First-principles data

compound	space group	theory	result
MgTa2O5	No. 63	PBEsol	atomic volume 14.1 A^3/atom
LiCdSeI	No. 160	PBEsol	Debye characteristic temperature from elastic data 156.2 K